Ti-capped fcc Cu(111) (thin cap, melt-quenched), layer of 26 atoms per nm², mean of 2 samples, 89 Å² surface cell by DFT-r2SCAN (remark: a learned potential made the layer) → mean Cu-Ti bond length between added atoms and substrate 2.88 Å